Calculated properties

Sc₅Pt₂Sb (No. 140) / r2SCAN meta-GGA / Vzz(Pt): 18.0 ×10²¹ V/m² / asymmetry parameter η of the Pt EFG tensor: 0.05
VFe2Ir (P4/mmm) / r2SCAN meta-GGA / Vzz(Ir): -9.04 ×10²¹ V/m² / asymmetry parameter η of the Ir EFG tensor: 0.00 / Ir quadrupolar coupling constant CQ (absolute value): 178 MHz / position of the highest-frequency peak in the iridium NQR spectrum: 89.1 MHz